According to r2SCAN, a Zn atom (bonded to 4 O; 2.79 Å from the defect) at an O vacancy holding two H (charge +2; as one H on metal and a hydroxyl; the missing O was bonded to 4 Zn; nearest metals Zn at 1.7 Å, Zn at 2.0 Å, Zn at 2.2 Å, Zn at 2.6 Å and In at 3.1 Å) in indium zinc oxide (amorphous, 1 In per 5 Zn) (remark: such values missed their lab check; a learned potential made the glass; includes a lasting rearrangement of the glass) has a C_Q(⁶⁷Zn) of 18.1 MHz and an EFG asymmetry parameter η of 0.28.

At the HSE06 on r2SCAN geometries level, a Zn atom (bonded to 4 O; 3.34 Å from the defect) at an O vacancy holding one H (charge -1; as H on metal; the missing O was bonded to 1 Ga and 3 Zn; nearest metals Zn at 1.8 Å, Zn at 1.9 Å, Ga at 2.3 Å, Zn at 2.4 Å and Zn at 3.3 Å) in amorphous Ga-Zn oxide (Ga:Zn = 1:2) (remark: such values missed their lab check; a learned potential made the glass; metals trap two of the electrons, and in HSE06 such forms are almost never as stable as charge +1; includes a lasting rearrangement of the glass) shows a C_Q(⁶⁷Zn) of -19.3 MHz.

At the HSE06 on r2SCAN geometries level, a Zn atom (bonded to 4 O; 2.40 Å from the defect) at interstitial H (charge +1; as a hydroxyl; nearest metals Zn at 2.4 Å, In at 2.5 Å, Zn at 2.5 Å, In at 2.6 Å and Zn at 3.0 Å) in indium zinc oxide (amorphous, 1 In per 3 Zn) (remark: such values missed their lab check; a learned potential made the glass) shows a C_Q(⁶⁷Zn) of -30.9 MHz.

At the HSE06 on r2SCAN geometries level, a Zn atom (bonded to 3 O; to 4 O without the defect; 3.34 Å from the defect) at an O vacancy (charge +2; the missing O was bonded to 4 Zn; nearest metals Zn at 2.0 Å, Zn at 2.4 Å, Zn at 2.8 Å, Zn at 2.8 Å and Zn at 3.1 Å) in amorphous In-Zn oxide (In:Zn = 1:2) (remark: such values missed their lab check; a learned potential made the glass; includes a lasting rearrangement of the glass) shows a C_Q(⁶⁷Zn) of 55.1 MHz.

At the LAK on r2SCAN geometries level, a Zn atom (with a share of the trapped electrons; neighbours O at 1.92, 2.06 and 2.10 Å; nearest metal Zn at 2.40 Å; 2.42 Å from the defect) at an O vacancy holding one H (charge -1; as H on metal; the missing O was bonded to 2 Ga and 2 Zn; nearest metals Ga at 1.7 Å, Zn at 2.1 Å, Ga at 2.3 Å, Zn at 2.4 Å and Zn at 2.8 Å) in gallium zinc oxide (amorphous, 1 Ga per 1 Zn) (remark: such values missed their lab check; a learned potential made the glass; it may ionize in a larger cell; metals trap two of the electrons) shows a C_Q(⁶⁷Zn) of -21.3 MHz and an EFG asymmetry parameter η of 0.31.

According to LAK on r2SCAN geometries, a Zn atom (neighbours O at 1.94, 1.98 and 1.98 Å; H at 1.62 Å; nearest metal Zn at 2.78 Å; 1.62 Å from the defect) at an O vacancy holding one H (charge -1; as H on metal; the missing O was bonded to 1 Ga and 3 Zn; nearest metals Zn at 1.7 Å, Ga at 1.8 Å, Zn at 2.1 Å, Zn at 2.1 Å and Ga at 3.4 Å) in amorphous phase of In-Ga-Zn-O with 1:3:6 cation stoichiometry (remark: such values missed their lab check; a learned potential made the glass; it may ionize in a larger cell; metals trap two of the electrons, and in HSE06 such forms are almost never as stable as charge +1) has a C_Q(⁶⁷Zn) of 13.8 MHz and an EFG asymmetry parameter η of 0.33.

At the HSE06 on r2SCAN geometries level, a Zn atom (bonded to 4 O at 1.91 to 2.12 Å) in gallium zinc oxide (amorphous, 1 Ga per 5 Zn) (defect-free, quenched sample 4) (remark: such values missed their lab check; a learned potential made the glass) shows a C_Q(⁶⁷Zn) of 23.5 MHz.